DFT results

AlSb (F-43m) with Sn on 6.25% of the Al sites (1.1×10²¹ cm⁻³), periodic array of neutral dopants, at the undoped r2SCAN+rVV10 lattice, no spin-orbit coupling
functional: HSE06 on r2SCAN geometries
remark: not checked against measurements
calculated host E_g without dopants: 1.738 eV

Cl-doped InAs (F-43m, 6.25% of As sites substituted, 1.1×10²¹ cm⁻³), periodic array of neutral dopants, at the undoped r2SCAN+rVV10 lattice, site symmetry mm2, no spin-orbit coupling
functional: HSE06 on r2SCAN geometries
remark: not checked against measurements
calculated host E_g without dopants: 0.377 eV

3C-SiC (F-43m) with Mn on 3.12% of the Si sites (1.5×10²¹ cm⁻³), periodic array of neutral dopants, at the undoped r2SCAN lattice, no spin-orbit coupling
functional: HSE06 on r2SCAN geometries
remark: not checked against measurements
calculated host E_g without dopants: 2.223 eV

MgZnO2 (Pmc21) with Sb on 6.25% of the Mg sites (1.3×10²¹ cm⁻³), ordered alloy, periodic array of neutral dopants, at the undoped r2SCAN lattice, site symmetry m, no spin-orbit coupling
functional: HSE06 on r2SCAN geometries
remark: not checked against measurements
calculated host E_g without dopants: 3.844 eV

MgZnO₂ (Pmc21) with 12.5% of the Mg sites occupied by Nb (2.6×10²¹ cm⁻³), ordered alloy phase, periodic dopants in the neutral charge state, undoped r2SCAN lattice vectors, spin-orbit effects omitted
functional: LAK on r2SCAN geometries
remark: not checked against measurements
calculated host E_g without dopants: 2.852 eV

3C-SiC (F-43m) containing 1.5×10²¹ cm⁻³ of substitutional Cd_C (3.12% of the C sublattice), non-SOC calculation, ordered array of neutral impurities, host at its undoped r2SCAN lattice constants
functional: HSE06 on r2SCAN geometries
remark: not checked against measurements
calculated host E_g without dopants: 2.223 eV
calculated doped-minus-undoped band gap difference using the host-like band edges: 0.364 eV

3C-SiC (F-43m) containing 3.0×10²¹ cm⁻³ of substitutional Mg_Si (6.25% of the Si sublattice), non-SOC calculation, ordered array of neutral impurities, host at its undoped r2SCAN lattice constants
functional: HSE06 on r2SCAN geometries
remark: not checked against measurements
calculated host E_g without dopants: 2.223 eV